Simulation summary

## V4WC4P (space group R-3m)
mBEEF results
density of states within about 0.2 eV of the Fermi energy: 0.686 states/eV per atom